Formula & Symmetry & Case & Method & Result & experimental value \\
\hline
Cu3Au-type ZrPt$_{3}$ & - & compare: structure & LDA against the same structure & energy in LDA above the lower structure in its try's report 11 meV per atom & - \\
Pr$_{2}$Fe$_{2}$O$_{3}$Se$_{2}$ & I4/mmm & - & DFT-r2SCAN & density 6.48 g/cm³; energy above competing phases 40 meV/atom & - \\
niobium sulfide Nb$_{2}$S$_{5}$ & P2$_{1}$/m & - & DFT-r2SCAN & density 3.77 g/cm³; energy above competing phases 104 meV/atom; cohesive energy 4.90 eV/atom; states at Fermi level 0.18 per eV per atom & - \\
As$_{2}$O$_{3}$ & Pnn2 & - & DFT-r2SCAN & energy of formation -1.08 eV/atom & As2O3 (phase not stated): formation enthalpy -157 kcal/mol (298 K) \\
PbSbO$_{2}$I & Cmcm & - & r2SCAN+rVV10 & energy of formation -1.26 eV/atom & - \\
LaSeCl & Pnma & - & r2SCAN+D3 & theoretical band gap 1.68 eV & - \\
NaGe$_{2}$Cl$_{5}$ & C2 & - & DFT-HSE06 & theoretical least direct gap 4.67 eV & - \\
MnGeN2 & I-42d & - & DFT-r2SCAN & net moment 0.00 μB/atom & - \\
cesium lead cadmium fluoride Cs$_{2}$PbCdF$_{6}$ & Fm$\bar{3}$m & - & r2SCAN+rVV10 & volume 19.8 Å³/atom & - \\
corundum-type Ti$_{2}$O$_{3}$ & - & - & DFT-PBE & density 4.54 g/cm³; energy above competing phases -22 meV/atom; cohesive energy 6.87 eV/atom; states at Fermi level 0.41 per eV per atom & density 4.56 g/cm³, cohesive energy 6.666 eV per atom \\
B$_{2}$S$_{4}$Zn & I$\bar{4}$, No. 82 & - & r2SCAN, on the structure from r2SCANh, of the electrons alone, at long wavelengths & refractive index in r2SCAN 2.472; birefringence in r2SCAN 0.033 & - \\
C40 CrSi$_{2}$ & P6$_{2}$22 & - & DFT-PBE & net moment 0.00 μB/atom & - \\
HfRe$_{2}$ intermetallic & Fd$\bar{3}$m & - & DFT-PBE & energy of formation -0.34 eV/atom & - \\
lutetium manganese carbide LuMn$_{2}$C$_{2}$ & P$\bar{3}$m1 & - & DFT-r2SCAN & density 9.08 g/cm³; energy above competing phases 26 meV/atom; cohesive energy 5.48 eV/atom; states at Fermi level 0.47 per eV per atom & - \\
Cr2PtAu & Cmmm & - & DFT-PBE & density 13.65 g/cm³; energy above competing phases 51 meV/atom; cohesive energy 4.32 eV/atom; states at Fermi level 0.62 per eV per atom & - \\
barium gallium tin hydride Ba$_{3}$GaSnH$_{5}$ & R3m & gap: HSE06, wavelength: 589, thickness: 500 & DFT-r2SCAN & theoretical Kane energy of the transition across the least direct gap 11.05 eV & - \\
potassium manganese sulfide K$_{2}$Mn$_{5}$S$_{6}$ & F222 & - & DFT-r2SCAN & energy of formation -1.21 eV/atom & - \\
NiHPO4·3H2O & P1 & - & r2SCAN+U+rVV10 & largest atomic moment 1.74 μB; magnetisation 0.00 T; lead of parallel spins over the best other order -3 meV per magnetic atom & - \\
molybdenum iron arsenide Mo$_{2}$Fe$_{3}$As & P6$_{3}$/mmc & - & DFT-r2SCAN & volume 13.2 Å³/atom & - \\
tetragonal SrZrO$_{3}$ & I4/mcm & - & DFT-r2SCAN & electronic permittivity by r2SCAN 4.25 & - \\
MnFe$_{2}$Sb$_{2}$O$_{10}$ & C2 & - & r2SCAN+U & volume 10.7 Å³/atom & - \\
Ca$_{2}$VSbO$_{6}$ & P2$_{1}$ & spin polarization neglected & DFT-r2SCAN & density 3.92 g/cm³; cohesive energy 5.56 eV/atom & - \\
KP$_{2}$SbZn$_{4}$ & R$\bar{3}$m, No. 166 & - & DFT-PBE & energy of formation -0.26 eV/atom & - \\
ScNi2Si & P63/mmc & - & DFT-r2SCAN & density 5.81 g/cm³; energy above competing phases 40 meV/atom; cohesive energy 5.25 eV/atom; states at Fermi level 0.49 per eV per atom & - \\